Calculated properties

| Formula | Symmetry | System | Functional | Remark | Result |
|---|---|---|---|---|---|
| slab model of the orthorhombic Pca21 HfO2 (011) surface (free-standing, 8 cation layers) | - | polar axis c, with 5 H2O taken up on each face per 37 Å² cell | one-shot HSE06 on r2SCAN+rVV10 orbitals and geometries | not checked against measurements; the bare film is only metastable; some molecules are loosely bound and turn easily; sensitive to the arrangement of H | change in ionisation energy from the bare film (from the bulk band edge, mean of both faces) -0.10 eV |
| alpha-quartz SiO2 | P3221 | Ge on Si's site next to interstitial Cu, charge +2, spin 1/2, about C1 symmetry, nucleus: O with 1 Si at 1.68 Å, 1 Ge at 1.81 Å and 1 Cu at 1.88 Å, 1.88 Å from the atom with the most spin | DD-PBE0 on HSE06 geometries | - | isotropic ¹⁷O hyperfine coupling a -31.8 MHz; axial ¹⁷O hyperfine coupling b (A∥ = a + 2b) -8.55 MHz; quadrupole coupling eQVzz/h of ¹⁷O 5.65 MHz; net spin on the atom (in its Voronoi cell) 0.041 electrons |